First-principles data

| Crystal | Symmetry | lab value | Functional | r2SCAN-calculated ε_inf |
|---|---|---|---|---|
| LuY2O4I | Cmcm | - | r²SCAN | 4.21 |
| K2CuVS4 | No. 70 | - | r²SCAN | 4.86 |
| Ba2AuO2Cl | No. 166 | - | r²SCAN | 3.52 |
| Li5NS | P4/mmm | - | r²SCAN | 4.66 |
| LiLuO2 | P3m1 | - | r²SCAN | 3.46 |
| bismutocolumbite (BiNbO4) | - | - | r²SCAN | 5.55 |
| Zr2IBrCl2 | No. 2 | - | r²SCAN | 11.49 |
| Sr2PCl | No. 166 | - | r²SCAN | 4.75 |
| Cs2Te3 | No. 36 | - | r²SCAN | 7.49 |
| La2GeI2 | No. 166 | - | r²SCAN | 9.69 |
| Si2O3(OH)2 | No. 5 | - | r²SCAN | 2.25 |
| CsBiSiS4 | No. 14 | - | r²SCAN | 5.24 |
| LiAuF4 | No. 124 | - | r²SCAN | 2.31 |
| BaSbO3 | No. 225 | - | r²SCAN | 6.03 |
| NaAuS4O14 | No. 14 | - | r²SCAN | 2.55 |
| SrP4O11 | P1 | - | r²SCAN | 2.30 |
| PbPtF6 | R-3 | - | r²SCAN | 3.47 |
| Hg4CdO5 | C2 | - | r²SCAN | 5.53 |
| HgIBr | No. 59 | - | r²SCAN | 5.01 |
| ZrS2 | No. 164 | electronic permittivity 9.23 (CdI2 type, in the basal plane, 298 K, infrared reflectance) | r²SCAN | 8.84 |
| YbBrCl | Pnma | - | r²SCAN | 4.46 |
| ordered ThSe0.5S1.5 | No. 26 | - | r²SCAN | 8.93 |
| layered LiCoO2 | - | - | r²SCAN | 6.00 |
| brannerite-type ThTi2O6 | - | - | r²SCAN | 5.06 |
| RbP3O8 | No. 1 | - | r²SCAN | 1.98 |
| Cs2CaHfTe4 | No. 121 | - | r²SCAN | 4.87 |
| cubic double perovskite Sr2AlSbO6 | - | - | r²SCAN | 3.64 |
| Sr2Sc2(B2O5)(BO3)2 | No. 2 | - | r²SCAN | 3.17 |
| NaLi2AsO4 | No. 121 | - | r²SCAN | 2.65 |